Formula	Symmetry	Theory	Result
tetragonal LiInO2	I4_1/amd, no. 141	DFT (r2SCAN)	C11 230 GPa; C12 129 GPa; C13 76.0 GPa; C33 95.4 GPa; C44 76.7 GPa; C66 91.5 GPa
monoclinic KSnPS4	P2_1/c, no. 14	DFT (r2SCAN)	C44 12.7 GPa; C55 11.9 GPa; C66 8.2 GPa; C15 0.2 GPa; C25 3.7 GPa; C35 4.1 GPa
Rb3VCl6	C2/c	r2SCAN+U+rVV10	C11 40.2 GPa; C12 18.8 GPa; C13 15.0 GPa; C22 32.6 GPa; C23 12.9 GPa; C33 32.4 GPa
Ca3W2N6	I4/mmm	DFT (r2SCAN)	C11 263 GPa; C12 165 GPa; C13 82.5 GPa; C33 218 GPa; C44 41.6 GPa; C66 137 GPa